Simulation summary

[r2SCAN+rVV10] pristine Ir(111) slab, band of the rock of CH2 bonded to C and Ir (mixed with the rock of CH3 bonded to C; one mode per cell) at the reacting site before the step Et* + H* → C2H6 (earlier: C2H6 dissociates at a bond to H), 1.0 nm² surface cell (remark: such values missed their lab check in r2SCAN+rVV10): harmonic wavenumber = 668 cm-1, harmonic wavenumber with D in place of H = 497 cm-1
[DFT-PBEsol] amorphous InGaZnO4 surface carrying 6.9 × 10¹⁴ OH/cm², band of the Ga-O stretch of O bonded to Ga and Ti (mixed with the Ti-O stretch of OH bonded to Ga and Ti; Ti-Cl stretch of Cl bonded to Ti; one mode per cell) at the reacting site after the step O-H* + TiCl4 → O-TiCl3* + HCl, 1.2 nm² surface cell (remark: such values missed their lab check in r2SCAN+rVV10; one small patch, and a learned potential made the glass; the product may have lower forms): harmonic wavenumber = 457 cm-1
[DFT (r2SCAN)] zinc-blende AlAs (F-43m), O on As's site next to a vacancy of Al, charge -2, C3v symmetry, local vibrational mode: the highest of 4, 2-fold degenerate: harmonic wavenumber = 465 cm-1, harmonic wavenumber (64-site cell, one k-point) = 465 cm-1, harmonic wavenumber (¹⁸O in place of ¹⁶O at the defect's O) = 445 cm-1
[r2SCAN+rVV10] β-Si3N4(0001) surface terminated with 6.0 NH2 and 6.0 NH per nm², band of the twist of NH2 bonded to two Si (mixed with the Mo-N stretch of N bonded to Mo and Si; one mode per cell) at the reacting site after the step N-MoF5* + NH3 → N-MoF4(NH2)* + HF (earlier: MoF6 binds at N-H and loses F as HF; one surface proton had also moved), 1.5 nm² surface cell (remark: such values missed their lab check in r2SCAN+rVV10; the product may have lower forms): harmonic wavenumber = 1131 cm-1